* amorphous InGaZnO4, Zn atom (bonded to 4 O; 3.95 Å from the defect) at an O vacancy holding two H (charge 0; as two H on metals; the missing O was bonded to 2 In, 1 Ga and 1 Zn; nearest metals In at 2.1 Å, Zn at 2.2 Å, Ga at 2.3 Å, In at 2.6 Å and Zn at 3.0 Å): HSE06 on r2SCAN geometries (remark: such values missed their lab check; a learned potential made the glass) ⁶⁷Zn quadrupole coupling C_Q (eQV_zz/h) 22.9 MHz